First-principles data

4H hexagonal silver, P63/mmc symmetry prior to optimization
functional: r²SCAN
remark: doubtful: it includes the strain energy of another functional's geometry
energy relative to the fcc structure: 3.59 meV/atom

bcc aluminum
functional: MACE-MPA-0 (machine-learned potential)
energy relative to the fcc structure: 87.38 meV/atom

cubic tungsten [Pm-3n, cubic]
functional: EAM (force field)
energy relative to the fcc structure: -66.45 meV/atom

Pt [Im-3m]
functional: EAM (force field)
energy relative to the fcc structure: 57.11 meV/atom

4H-copper
functional: GFN1-xTB (tight binding)
energy relative to the fcc structure: 0.24 meV/atom

hcp manganese [P63/mmc, hexagonal]
functional: rSCAN
remark: doubtful: it includes the strain energy of another functional's geometry
energy relative to the fcc structure: -20.90 meV/atom

hexagonal close-packed nickel
functional: r²SCAN
remark: doubtful: it includes the strain energy of another functional's geometry
energy relative to the fcc structure: 46.75 meV/atom

hcp lithium
functional: MEAM (force field)
energy relative to the fcc structure: 0.44 meV/atom

hcp Au [P63/mmc], started as hcp
functional: PBE+D3(BJ)+SOC
remark: doubtful: it includes the strain energy of another functional's geometry
energy relative to the fcc structure: 3.26 meV/atom

Pb [Im-3m]
functional: GGA-PBE
remark: doubtful
energy relative to the fcc structure: 27.73 meV/atom

bcc iridium
functional: MACE-MPA-0 (machine-learned potential)
energy relative to the fcc structure: 619.5 meV/atom

tetragonal palladium [I4/mmm, tetragonal]
functional: GFN1-xTB (tight binding)
energy relative to the fcc structure: 18.45 meV/atom